{"compound": "NbV4Fe5", "space_group": "P4/mmm", "method": "r²SCAN", "Re(ε) at 633 nm": 0.82, "imaginary permittivity ε″ at 633 nm": 18}
{"compound": "C10H13ClN2O4S", "space_group": "No. 12", "method": "r2SCAN+rVV10", "b-axis hole mass m_h,b [m₀]": 2.4, "hole effective mass m_h* at 11° from [100] [m₀]": 18, "m_h at 11° to the (001) plane normal [m₀]": 35}
{"compound": "Ge1 Ir1 La4", "space_group": "No. 15", "method": "r²SCAN", "principal component of the electric field gradient at the germanium site [×10²¹ V/m²]": 7.22, "EFG asymmetry parameter η at the Ge site": 0.41, "magnitude of the Ge quadrupole coupling constant [MHz]": 34.2, "highest-frequency Ge NQR line [MHz]": 5.62}
{"compound": "La4SnSbO", "space_group": "Cmcm", "method": "r2SCAN+rVV10", "elastic modulus c11 [GPa]": 113, "elastic modulus c12 [GPa]": 39.6, "elastic modulus c13 [GPa]": 24.5, "elastic modulus c22 [GPa]": 114, "elastic modulus c23 [GPa]": 38.6, "elastic modulus c33 [GPa]": 121}
{"compound": "ordered Na0.5Li0.5CaCl3", "space_group": "No. 146", "method": "r2SCAN+rVV10 shifted to the HSE06 gap", "photon energy hν at the 1 per micron onset of direct absorption [eV]": 7.21, "calculated onset–gap separation (E_onset − E_gap) [eV]": 0.05, "photon energy hν at the 10 per micron onset of direct absorption [eV]": 7.55, "absorption coefficient at 589 nm from direct transitions [per μm]": 0.00, "photovoltaic efficiency limit of a 0.5 μm film from direct optical transitions [%]": 0.0}
{"compound": "CaPtSn3", "space_group": "I4mm", "method": "r²SCAN", "E_f [eV/atom]": -0.5}
{"compound": "BaB2Se4", "space_group": "Cccm", "method": "r2SCAN+rVV10", "elastic modulus c44 [GPa]": 17.5, "elastic modulus c55 [GPa]": 10.5, "elastic modulus c66 [GPa]": 22.0}
{"compound": "Yb2O2S", "space_group": "P-3m1", "method": "r²SCAN", "number of electrons in occupied 3p states per S atom": 4.7, "mean energy of the filled sulfur 3p states measured from the valence band edge [eV]": -1.90}